DFT results

rutile-type zirconia (P4$_2$/mnm); r²SCAN; electronic permittivity by r2SCAN: 4.67; vs experimental value: ZrO2 (phase not stated): electronic permittivity = 4.8 (refractive index squared)
La2Ta3Nb3O18 (P-6); HSE06; calculated least direct gap: 4.97 eV
BiMgO$_3$ (R3); r²SCAN; depth of the self-trapped hole's level: 1.04 eV; hole self-trapping energy: 0.44 eV
Cu2ThUN2Se2 (Pmma); HSE06; magnetic moment: 0.00 μB per atom
CaAu$_5$Al (I$\bar{4}$m2); r²SCAN; magnetic moment: 0.00 μB per atom
Ba$_{12}$Lu$_{23}$AgO$_{48}$ (Pm); r²SCAN; density: 8.64 g/cm³; energy above competing phases: 57 meV/atom; cohesive energy: 6.55 eV/atom
(010)-oriented Ba$_2$Ta$_2$O$_7$ surface (Cmcm); r²SCAN; ionization energy: 7.07 eV
RhZn (Pm$\bar{3}$m); r²SCAN; density: 10.48 g/cm³; energy above competing phases: -41 meV/atom; cohesive energy: 3.87 eV/atom; states at Fermi level: 0.47 per eV per atom